Computed values

* W2Mo2SiGe7 (I4mm): PBEsol longitudinal wave speed c$_{L}$ in a polycrystal 6.161 km s⁻¹, S-wave velocity of the polycrystalline material 3.827 km s⁻¹, Debye characteristic temperature from elastic data 513.0 K
* MgCd$_{4}$Se$_{2}$Te$_{3}$ (R3m, no. 160), pressure: 6 GPa: r²SCAN (remark: without LO-TO splitting) highest phonon wavenumber at q = 0 (without LO–TO splitting) 315 1/cm
* MgVN$_{2}$ (R$\bar{3}$m, no. 166): PET-OMAD-S (machine-learned potential) elastic constant C$_{44}$ 142.0 GPa, ν$_{VRH}$ 0.219, longitudinal wave speed c$_{L}$ in a polycrystal 9.741 km s⁻¹, S-wave velocity of the polycrystalline material 5.840 km s⁻¹, Debye characteristic temperature from elastic data 924.3 K
* NbVN$_{2}$ (Pmm2, no. 25), SL with (m, n) = (1, 1): rMS-RPBEl N(E) within ~0.4 eV of E$_{F}$ 0.170 states/eV per atom
* CrSnO2 (P63/mmc): PBEsol ΔH$_{f}$ -1.50 eV/atom
* ordered Mg$_{0.25}$Hg$_{0.75}$S (P$\bar{4}$3m, no. 215): rSCAN effective mass of electrons 0.10 mₑ
* Li$_{2}$SnSe$_{3}$ (Imm2, no. 44): r²SCAN calculated minimum vertical band gap 1.444 eV
* SrPdAg4 (P-6m2): PET-OMat-S (machine-learned potential) (remark: without LO-TO splitting) highest phonon wavenumber at q = 0 (without LO–TO splitting) 195 1/cm
* Nb$_{3}$V$_{3}$Al$_{2}$ (I4mm, no. 107): LDA ΔH$_{f}$ -0.10 eV/atom
* Ba$_{2}$Te$_{2}$SeS (P1, no. 1), (001) in-plane biaxial strain of +2.4%, no out-of-plane cell relaxation: r²SCAN energy difference ΔE with respect to the unstrained lattice 8.424 meV/atom, mean in-plane stress σ$_{∥}$ (positive = tensile) 1.432 GPa
* Ca$_{2}$O$_{2}$Cl$_{3}$ (C2/m, no. 12): r²SCAN (remark: doubtful: two programs disagree under PBEsol) minimum first-shell distance around O 1.343 Å, maximum first-shell O–neighbour separation r$_{max}$ 1.343 Å
* NaCl-type barium selenide: PBEsol maximum phonon frequency at Γ (simulation cell) 106.9 1/cm
* Hf2SbS (R3m): HSE06 atomic volume 20.1 Å³ per atom
* Be$_{3}$Zn$_{2}$S$_{5}$ (R3m, no. 160): PET-OMat-S (machine-learned potential) bulk modulus K 81 GPa
* MgSe$_{2}$ (I4/mcm, no. 140): PBEsol N(E) within ~0.2 eV of E$_{F}$ 0.151 states/eV per atom
* PdIn2 (P4/nmm): r²SCAN bulk resistivity × MFP, c direction 33.13 10⁻¹⁶ Ω m²
* TaRuNiCu (Pmmm, no. 47), -1.6% isotropic strain within the (001) plane: HISS (remark: without LO-TO splitting) highest phonon wavenumber at q = 0 (without LO–TO splitting) 272 1/cm
* SrAlGaPo4 (I222): PET-MAD-S 1.6 (machine-learned potential) atomic volume 35.9 Å³ per atom
* KInS (P21/m): PET-OMat-S+D3(BJ) (machine-learned potential) polycrystalline shear modulus in the Voigt-Reuss-Hill approximation 9.37 GPa, isotropic Young's modulus in the Voigt–Reuss–Hill (VRH) scheme 23.61 GPa, ν$_{VRH}$ 0.260, longitudinal wave speed c$_{L}$ in a polycrystal 2.882 km s⁻¹, S-wave velocity of the polycrystalline material 1.640 km s⁻¹, Debye characteristic temperature from elastic data 175.5 K
* Cs$_{4}$BeAs$_{2}$ (R$\bar{3}$m, no. 166): SG4 atomic volume 41.5 Å³ per atom
* MgZn2F6 (P-31m), at 16 GPa: r²SCAN (remark: doubtful: two programs disagree under PBEsol) birefringence n$_{∥}$ − n$_{⊥}$ relative to the optic axis -0.040
* CeOHI (R$\bar{3}$m, no. 166): HSE06+D3(BJ) lowest ω$_{opt}$(Γ) (< 0 if imaginary) 55.25 1/cm
* Ba$_{2}$TeSe$_{2}$S (P1, no. 1): PBEsol (remark: doubtful: the k-mesh, or the interpolation on it, may be too coarse) mixing energy relative to Ba$_{2}$Se$_{3}$S and Ba$_{2}$Te$_{3}$S in the P1 structure 4.322 meV/atom
* TiNbNi2Zn2 (P-3m1), +2% uniaxial strain along [1-100], other dimensions held: r²SCAN (remark: without LO-TO splitting) highest phonon wavenumber at q = 0 (without LO–TO splitting) 316 1/cm